DFT results

With HSE06+D3(BJ), we obtain for rhombohedral YNiNS [R3̄m] a volume of 15.9 Å³ per atom.

With BLYP, we obtain for tetragonal Zr₂Cd [I4/mmm] a volume of 23.5 Å³ per atom.

With DFT-r2SCAN, we obtain for cubic ordered Al₀.₇₅In₀.₂₅As [P4̄3m] (under 6 GPa) a volume of 22.5 Å³ per atom.

With r2SCAN-L, we obtain for tetragonal LaAuGa₆ [P4/mmm] ((100)-plane biaxial strain: -1%) a volume of 19.7 Å³ per atom.

Calculations on orthorhombic YSc₂AlN₄ [Pmmm] with DFT-HSE06 yield a volume of 11.4 Å³ per atom.

With GFN1-xTB (tight binding), we obtain for In3P2As [P-3m1] (+1% uniaxial strain along [0001]) a volume of 19.8 Å³ per atom.

Calculations on V2Ni2PtPd [Pmm2] with DFT-HSE06 yield a volume of 12.6 Å³ per atom.

Calculations on trigonal In₃AlP₂Sb₂ [P3m1] with MS-PBEl yield a volume of 29.1 Å³ per atom.